Simulation summary

We ran r2SCAN on the La-Hf-Ni compound LaHfNi2 (Amm2, orthorhombic) and found that its ΔEf is -0.24 eV/atom.

We ran PBEsol+U on the barium iridium palladium oxide Ba2IrPdO6 (Fm-3m, cubic) (remark: not the ground state; doubtful: a missing or small moment may come from starting with too little spin, or none) and found that its magnetization M is 0.00 μB per atom.